Computed values

Task: estimate the HSE06 result for a Na_Si center in hexagonal TaSi2 (x_Na = 16.7%).
Answer: density of states within about 0.4 eV of the Fermi level 0.352 states/eV per atom

Q: What does TM give for MgRu6As4 in P-6m2?
A: The density of states within about 0.4 eV of the Fermi level is 0.644 states/eV per atom.

Task: estimate the HSE06 result for a neutral Ru vacancy in RuCu5 in C2/m (30-atom cell).
Answer: density of states within about 0.4 eV of the Fermi level 0.364 states/eV per atom

Q: What does HISS give for a Sn_In center in SrMg5In2 in Immm (1 in every 6 substituted)?
A: The density of states within about 0.4 eV of the Fermi level is 0.307 states/eV per atom.

Task: estimate the PBEsol result for a Nb_Zr center (4-fold site) in Zr5Si2As in Fmmm (1 in every 20 substituted).
Answer: density of states within about 0.4 eV of the Fermi level 0.763 states/eV per atom

Q: What does r²SCAN+D4 give for Ca2Mg3Ga in R-3m?
A: The density of states within about 0.4 eV of the Fermi level is 0.563 states/eV per atom.

Q: What does PBEsol give for ordered Ta0.375Nb0.625 in Im-3m?
A: The density of states within about 0.4 eV of the Fermi level is 1.382 states/eV per atom, the shear modulus (Hill average) is 47.06 GPa, the Young's modulus (Hill average) is 130.5 GPa, the elastic constant C11 is 277.0 GPa, the elastic constant C12 is 148.6 GPa and the elastic constant C44 is 38.15 GPa.

Q: What does HSE06 give for an As_Ir center in L12 VIr3 (x_As = 16.7%)?
A: The density of states within about 0.4 eV of the Fermi level is 0.256 states/eV per atom, the spin polarisation near the Fermi level is 7.57 %, the net spin moment of the cell is 2.234 μB and the largest spin moment on one atom is 1.281 μB.

Task: estimate the HSE06 result for Ru2B3 in P63/mmc.
Answer: density of states within about 0.4 eV of the Fermi level 0.149 states/eV per atom

Q: What does r2SCAN give for P substituting for O in Zr4C3O in Cmmm (1 in 4)?
A: The density of states within about 0.4 eV of the Fermi level is 0.237 states/eV per atom.

Q: What does HSE06 give for a Cu_Ir center (site 1 of 4) in Sc2HfIr9 in P4/mmm (1 in every 18 substituted)?
A: The density of states within about 0.4 eV of the Fermi level is 0.639 states/eV per atom.

Q: What does r²SCAN+rVV10 give for Ca substituting for Ta in TaMoN in P4/nmm (1 in 8)?
A: The density of states within about 0.4 eV of the Fermi level is 0.252 states/eV per atom.